First-principles data

Calculations on the (10-10) surface of IrAl6Si2 [P-62m] (5.8 Å film) with r²SCAN yield a vacuum work function of 4.12 eV.
Calculations on the (100) surface of La5P4Sb [C2/m] (18.6 Å film) with r²SCAN yield a mean distance to the closest neighbouring atom of 2.936 Å, a geometric slab thickness excluding atomic radii of 17.14 Å and a min. internuclear distance of 2.738 Å.